[r2SCAN] low-density non-crystalline InGaZnO₄ (mass density 5.24 g/cm³), In atom (bonded to 6 O; 3.95 Å from the defect) at interstitial H (charge -1; as H on metal; nearest metals Ga at 1.6 Å, Zn at 1.7 Å, In at 3.3 Å, Ga at 3.4 Å and In at 3.4 Å) (remark: such values missed their lab check, which had only other elements; a learned potential made the glass; usually not the lowest form at this charge): quadrupole coupling C_Q of ¹¹⁵In = -325 MHz, field-gradient asymmetry η = 0.76
[r2SCAN with a full core hole] amorphous In-Ga-Zn oxide (In:Ga:Zn = 1:3:2), O atom (neighbours Ga at 1.90 Å (which has 4 O), Ga at 2.04 Å (5 O), Zn at 2.05 Å (4 O); 2.38 Å from the defect) at an O vacancy (charge +2; the missing O was bonded to 2 In, 1 Ga and 1 Zn; nearest metals In at 2.1 Å, Ga at 2.2 Å, Zn at 2.5 Å, Zn at 3.6 Å and In at 3.6 Å), 1 eV broadening, energy scale calibrated to ZnO's measured peak (remark: not checked against measurements; a learned potential made the glass): peak cross-section of the O K-edge absorption (1st of 2 peaks) = 1.00 Mb, peak cross-section of the O K-edge absorption (2nd of 2 peaks) = 0.97 Mb